Computed values

Compound  Case  Theory  Remark  Result
hydroxylated α-Al₂O₃(0001) (15.3 bridging OH/nm²)  ordered monolayer of the silanetriol C18H40O3Si (O-H* + R-Si(OH)3 → O-Si(OH)2R* + H2O, R = octadecyl)  BEEF-vdW on rev-vdW-DF2 geometries  this kind of calculation missed its lab check; the silanes aren't cross-linked  packing density with the lowest energy per molecule (out of 3.41 and 5.11) 3.41 molecules/nm²
a-HfO₂ (6.7 OH/nm²)  reaction O-H* + SiMe(NMe2)3 → O-SiMe(NMe2)2* + HNMe2 (SiMe(NMe2)3 = tris(dimethylamino)(methyl)silane), lateral cell area: 1.19 nm²  ωB97M-V//r²SCAN+rVV10  r2SCAN+rVV10 missed its lab check on barriers; one patch of a glass that a learned potential made  activation barrier (from the adsorbed state) 1.03 eV; transition-state energy (relative to the separated reactants) -0.21 eV